Calculated properties

Cm$_{2}$Zr$_{2}$O$_{7}$ [Fd-3m] by r2SCAN meta-GGA -> M$_{tot}$ 0.00 μB per formula unit
Ba$_{2}$CmSbO$_{6}$ [R-3] by r2SCAN meta-GGA -> M$_{tot}$ 0.00 μB per formula unit
CmSCl [P21/c] by r2SCAN+rVV10 -> M$_{tot}$ 0.00 μB per formula unit
Bi2CmTiNbO9 [P21] by r2SCAN meta-GGA -> M$_{tot}$ 0.00 μB per formula unit
NpCm$_{2}$N$_{4}$ [Pbam] by r2SCAN meta-GGA -> M$_{tot}$ 15 μB per formula unit, magnetization 1.69 T
Ba$_{2}$PdCmO$_{6}$ [Fm-3m] by r2SCAN meta-GGA -> M$_{tot}$ 6 μB per formula unit, magnetization 0.47 T, electron spin polarisation at ε$_{F}$ 100 %
Ca$_{2}$CmSbO$_{6}$ [Pc] by r2SCAN meta-GGA -> M$_{tot}$ 7 μB per formula unit, magnetization 0.61 T
Gd$_{3}$Cu$_{2}$CmO$_{8}$ [P4mm] by r2SCAN+U -> M$_{tot}$ 0.00 μB per formula unit